Simulation summary

SevenNet-l3i5 (machine-learned potential) predicts that ordered Ge0.25Si0.75O2 (P321) (P321 order with 50% unlike pairs) has an energy per atom referenced to the P3 atomic arrangement of 0.002 meV per atom.
PBE predicts that ZrTiSi2O8 (P321) (P321 order with 0% unlike pairs) has an energy per atom referenced to the P3 atomic arrangement of 4.641 meV per atom.